Simulation summary

According to DD-PBE0 on HSE06 geometries, lanthanum replacing hafnium in polar orthorhombic HfO2 [Pca21] (charge state +2, total spin 3/2, approximate point group C1) (remark: a lower, rearranged state exists; the ground state is unsure; the defect's images may have set the spin's place; the electron may be partly the host's own) has a summed spin population Σρ(Hf) of -0.09 electrons, a summed spin population Σρ(La) of 0.04 electrons and a summed spin population Σρ(O) of 3.05 electrons.
At the DD-PBE0 on HSE06 geometries level, a defect pair of nitrogen replacing oxygen and silicon replacing hafnium in ZrHfO4 [Pc] (polar orthorhombic polymorph, (001) planes occupied alternately by hafnium and zirconium, net charge 0, electron spin 1/2, at the oxygen position averaging 2.11 Å from 2 Hf and 1 Zr, symmetry close to C1) (remark: this charge is never the stable one) shows a summed spin population Σρ(Hf) of 0.00 electrons, a summed spin population Σρ(N) of 0.84 electrons, a summed spin population Σρ(O) of 0.18 electrons, a summed spin population Σρ(Si) of -0.01 electrons and a summed spin population Σρ(Zr) of -0.01 electrons.
At the PBEsol on HSE06 geometries level, vanadium replacing hafnium in hafnon (HfSiO4) (0 charge state, electron spin 1/2, approximately tetragonal (D_2d) center) shows a summed spin population Σρ(Hf) of 0.00 electrons, a summed spin population Σρ(O) of 0.00 electrons, a summed spin population Σρ(Si) of 0.01 electrons and a summed spin population Σρ(V) of 0.99 electrons.